First-principles data

1. CeCsS2 (#166): HSE06 calculated energy gap 2.83 eV
2. Cs6AtBr5 (#12): r2SCAN+rVV10 shifted to the HSE06 gap direct-transition absorption onset at α = 1 × 10⁴ cm⁻¹ 4.85 eV, calculated optical absorption onset relative to Eg 0.07 eV, direct-transition absorption onset at α = 10 × 10⁴ cm⁻¹ 5.57 eV, direct optical absorption coefficient α at λ = 589 nm 0.00 per μm, ideal solar cell efficiency for a 0.5 μm thick absorber with direct absorption only 0.0 %
3. GaZnNi (#38): r²SCAN dNN(Ni–Ga) 2.43 Å, dNN(Ni–Zn) 2.43 Å
4. PuU2Ca3N6 (#12): r²SCAN modulus of the U atomic spin moment with SO coupling 1.14 Bohr magnetons, modulus of the Pu atomic spin moment with SO coupling 4.02 Bohr magnetons, total spin moment (SOC included) 7.59 μB per formula unit
5. Bi2KRb3O5 (#8): r²SCAN electron effective mass along an axis tilted 18 degrees from [101] 0.97 m₀, electron effective mass along an axis tilted 5 degrees from [10−1] 1.4 m₀, electron effective mass along [010] 2.5 m₀
6. ordered AlSb0.5As0.5 (#115): r2SCAN+rVV10 me* 0.22 m₀
7. Hf2Ce2O5S2 (#139): r²SCAN effective DOS Nv (T = 300 K) 1.3e+20 cm^-3, valence-band separation Ev1 − Ev2 within the VBM spin channel 0.01 eV, energy separation between the spin-up and spin-down valence-band maxima 2.04 eV
8. Ca2AuGa5 (Cmcm): r²SCAN ε1 at 633 nm -6.3, absorptive part ε2 of the complex permittivity for 633 nm light 27
9. MnTaVO6 (P-31c): r2SCAN+U E_hull 89 meV per atom, density 6.34 g/cm3, ΔHf (incl. SOC) -2.583 eV per atom
10. SnSrTeO6 (#163): r²SCAN B/G 2.06, compressional wave velocity 5.49 km/s, shear wave velocity 2.98 km/s, average acoustic velocity 3.32 km/s, θD 405 K, amorphous limit of the lattice thermal conductivity 1.1 W/mK
11. Fe4Ta3Ti (#123): r²SCAN density of electronic states at εF 0.56 per eV per atom
12. Ba2MgAsP (Cmc21): r2SCAN+rVV10 V/N 31.2 Å^3/atom
13. Rb2NiFeSe4 (Fddd): r2SCAN+rVV10 heat of formation -0.81 eV per atom
14. pseudowollastonite-type SrSiO3: r²SCAN conduction-band effective mass at 4° from the a axis 0.47 m₀, electron effective mass along [010] 0.47 m₀, electron m* at 4° relative to the a–b plane normal 0.50 m₀
15. Ta5Rh4Ir (P4/mmm): r²SCAN reflectance dip wavelength 720 nm, R at the reflectance dip 46 %
16. RbBrF6 (#166): r2SCAN + SOC valence-band spin splitting 0.00 meV, spin-splitting parameter α of the valence band 0.00 eV Å, conduction-electron spin splitting 0.00 meV, spin-splitting parameter α of the conduction band 0.00 eV Å
17. NpAc2LiS6 (#14): r²SCAN highest spin moment in any atom-centred sphere 2.33 Bohr magnetons, splitting between spin-up and spin-down bands averaged over the top 1 eV of filled states 0.022 eV, average spin splitting in the lowest 1 eV of unoccupied states 0.009 eV, energy of the lowest competing magnetic order relative to the lowest altermagnetic order 0.6 meV per magnetic atom
18. Sn2Ga4Sr (#15): r²SCAN ε2^inter(3 eV) 18, ε2^inter(5 eV) 4.3
19. IrCoHf2As2 (#6): r²SCAN E_hull 26 meV per atom, cohesive energy Ec 5.94 eV per atom, density 12 g/cm3, ΔHf (incl. SOC) -0.880 eV per atom
20. InZnYb (#194): r²SCAN intensity reflection coefficient at 450 nm 50 %, intensity reflection coefficient at 550 nm 53 %, intensity reflection coefficient at 633 nm 65 %, intensity reflection coefficient at 650 nm 66 %
21. Ca6P3O (#36): r2SCAN+rVV10 magnetization 0.035 T, Fermi-level spin polarization 28 %
22. InSbCl6 (#143): r2SCAN+rVV10 Bader volume averaged over In sites 13.5 Å3, Bader volume averaged over Sb sites 18.6 Å3, Bader volume averaged over Cl sites 31.6 Å3
23. ZnRh5Fe2B2 (#127): r²SCAN magnetization 0.84 T, Fermi-level spin polarization -38 %
24. La6TeSe3S2 (#12): r2SCAN+rVV10 V/N 28.1 Å^3/atom
25. AlIrFe2 (#216): r²SCAN intensity reflection coefficient at 450 nm 46 %, intensity reflection coefficient at 550 nm 60 %, intensity reflection coefficient at 633 nm 62 %, intensity reflection coefficient at 650 nm 62 %
26. Cu11Rh (#12): r²SCAN NN Cu–Cu separation 2.50 Å, dNN(Rh–Cu) 2.55 Å
27. SnCuSc (#186): r²SCAN Bader volume averaged over Sc sites 12.0 Å3, Bader volume averaged over Cu sites 17.8 Å3, Bader volume averaged over Sn sites 27.5 Å3
28. PdCr3N (#115): r²SCAN ρλ figure of merit along the worst transport axis 36.1 ×10⁻¹⁶ Ω m²
29. Sc3TaO7 (Cmcm): r²SCAN Ta-site Vzz 38.9 ×10²¹ V/m², Ta-site field-gradient asymmetry parameter 0.21, absolute value of the nuclear quadrupole coupling constant of tantalum 2982 MHz, highest ν_NQR(Ta) 636 MHz
30. KBSe4 (#15): r2SCAN+rVV10 electron effective mass for density of states calculations 1.4 m₀, conduction band effective density of states Nc at room temperature 4.2e+19 cm^-3, spacing of the two lowest CBs 0.45 eV, hole effective mass mh* 1.2 m₀, mdh* 1.5 m₀, effective DOS Nv (T = 300 K) 4.7e+19 cm^-3
31. Y3Ba2Se6 (#12): r2SCAN+rVV10 second-order elastic constant C44 36.0 GPa, second-order elastic constant C55 36.2 GPa, second-order elastic constant C66 29.8 GPa, second-order elastic constant C15 -15.2 GPa, second-order elastic constant C25 14.5 GPa, second-order elastic constant C35 -0.2 GPa
32. Sn5In6Mg (#65): r²SCAN heat of formation 0.08 eV per atom